DFT results

TiNbSi2 in Immm was studied in SevenNet-l3i5 (machine-learned potential), where its volume equals 15.5 Å³ per atom. Within PET-OMAD-S (machine-learned potential), TaNbV4N6 in Amm2 is found to have a volume of 9.1 Å³ per atom. ScAl3O6 in R3 was studied in SevenNet-l3i5 (machine-learned potential), where its volume equals 9.5 Å³ per atom. Within GFN1-xTB (tight binding), Si3Ge in P-4m2 is found to have a volume of 22.6 Å³ per atom. Y3ScIn4Al4N12 in P3m1 was studied in DFT-r2SCAN, where its volume equals 11.6 Å³ per atom. Within PBE+D3(BJ), MoVS4 in Pmma is found to have a volume of 16.8 Å³ per atom. CuTiGe in Cmcm was studied in PET-MAD-S 1.6 (machine-learned potential), where its volume equals 14.5 Å³ per atom. L12 AlCu3 in Pm-3m was studied in DFT-r2SCAN, where its volume equals 12.1 Å³ per atom. TaNb3Mo2 in P-3m1 was studied in DFT-PBEsol, where its volume equals 16.6 Å³ per atom. NbW3S4Se4 in Cm was studied in PBE+D3(BJ), where its volume equals 18.9 Å³ per atom. ZnSiN2 in P3m1 was studied in DFT-PBEsol, where its volume equals 10.5 Å³ per atom. MgCdZn2Se2S2 in Cm was studied in DFT-PBEsol, where its volume equals 23.0 Å³ per atom.